r2SCAN meta-GGA predicts that intermetallic Mg3HfPd4 (No. 123) has a mean density of states in a window of roughly ±0.2 eV centred on E_F of 0.464 states/eV per atom.
WC gives intermetallic TiNbZn2 (No. 123) (ε_[100] = +1%, uniaxial) a mean density of states in a window of roughly ±0.2 eV centred on E_F of 0.692 states/eV per atom and a ⟨v_F⟩ of 3.740 10⁵ m/s.
r2SCAN meta-GGA gives intermetallic ScHfSn (No. 129) a mean density of states in a window of roughly ±0.2 eV centred on E_F of 0.558 states/eV per atom, a directionally averaged bare plasma frequency of 2.793 eV, a bare in-plane plasma frequency ω_p,ab of 3.221 eV, a Drude plasma frequency for light polarized along c of 1.629 eV, a bulk resistivity × MFP, directional mean of 24.41 10⁻¹⁶ Ω m² and a resistivity–mean free path product in the basal plane of 18.44 10⁻¹⁶ Ω m².
HSE06 hybrid DFT gives intermetallic CaCu4In (No. 216) (ε_[001] = +0.75%, uniaxial) a mean density of states in a window of roughly ±0.2 eV centred on E_F of 0.391 states/eV per atom, an E_strain of 0.239 meV per atom and a uniaxial stress (+ tensile, − compressive) of 0.630 GPa.